Computed values

compound  symmetry  case  method  remark  result
SnGaZr$_4$N$_2$  P$\bar{6}$m2  -  AM05  -  DOS within ~0.4 eV of E$_F$ 0.418 states/eV per atom
Al$_4$Ru$_5$CoWTi  Pmm2  -  BEEF-vdW  -  DOS within ~0.4 eV of E$_F$ 0.394 states/eV per atom; spin polarization near E$_F$ -2.93 %; maximum local spin moment 0.214 μ_B
Al$_5$InAs$_6$  C2  neutral In monovacancy (V$_{In}$), 48-atom cell, chemical potentials of the pure elements  TM  doubtful: it includes the strain energy of another functional's geometry  energy of formation 3.68 eV
Be2Ru  P63/mmc  neutral Ru-on-Be antisite (site 1 of 2), 36-atom cell, Be-rich  PET-OMat-S (machine-learned potential)  -  energy of formation 2.74 eV
Cd5OS4  I-4m2  -  optPBE-vdW  -  electron effective mass m* 0.10 m_e
Ti$_2$TaC$_2$Si  P$\bar{3}$m1  neutral N interstitial (N$_{i}$), 48-atom simulation cell  HSEsol  -  DOS within ~0.4 eV of E$_F$ 0.215 states/eV per atom
Mg2HgZnTe4  Pm  Bi substituting for Te (next to 1 Hg, 1 Mg and 2 Zn), 1 in 16  r2SCAN  -  theoretical widest gap in the density of states around E$_F$ 0.711 eV; theoretical E$_{LUMO}$ − E$_{HOMO}$ 0.000 eV
europium orthovanadate (EuVO$_4$)  -  (001) slab, thickness ~11 Å, Se replacing the outermost O atoms  HSE06  doubtful: the run may have ended in a false, metastable or unconverged electronic or spin state  theoretical band gap 0.00 eV